First-principles data

DFT-PBEsol predicts that the (110) surface of AgAuPdSn [F-43m] (4.6 Å film) (remark: doubtful: the cells may differ in a second way, such as a distortion that only some of them made, so their differences needn't come from the stated change) has a surface energy of 0.89 J/m2. DFT-r2SCAN predicts that RbLiH2Cl4 [I222] has a volume of 22.7 Å³/atom. r2SCAN+rVV10+SOC gives the (110) surface plane of ScPtAgZn [F-43m] (6.8 Å thick film) a surface energy of 1.45 J/m2. DFT-HSE06 predicts that the (110) surface plane of Mg2Sc2MnS6 [C2/m] (10.4 Å thick film) has an ionization potential of 5.98 eV. DFT-r2SCAN gives the Co_{Ir} defect in NbRuIr2 [P4/mmm] (1 out of 16) a lattice constant a of 3.868 Å, a lattice constant c of 3.901 Å, a mean distance from the doped site to its 12 nearest neighbours of 2.714 Å and a change in volume per atom of -0.737 %. PET-MAD-S 1.6 (machine-learned potential) gives the (001) surface plane of ZrNb2Mo2 [Cmcm] (7.0 Å thick film) a surface energy of 2.35 J/m2. DFT-HSE06 gives the (11-20) surface plane of RbZnP [P63/mmc] (10.1 Å thick film) a surface energy of 0.42 J/m2. DFT-PBEsol predicts that the (100) surface of Ru2CuAl3 [Pmma] (10.4 Å film) has a work function of 4.84 eV.